First-principles data

Crystal	System	Theory	Remark	Nuclear quadrupole coupling constant C_Q of ²H [MHz]	Electric field gradient asymmetry parameter
amorphous InGaZnO4	H atom (of a hydroxyl; nearest O at 0.972 and 2.23 Å; its O has Zn at 1.99 Å (which has 4 O), Zn at 2.00 Å (4 O), In at 2.32 Å (4 O)) at interstitial H (charge -1; as a hydroxyl; nearest metals Zn at 2.3 Å, Zn at 2.5 Å, Zn at 2.6 Å, In at 2.7 Å and Ga at 3.3 Å)	LAK on r2SCAN geometries	such values missed their lab check, which had only other elements; a learned potential made the glass; it may ionize in a larger cell; metals trap two of the electrons, and in HSE06 such forms are almost never as stable as charge +1	0.285	0.03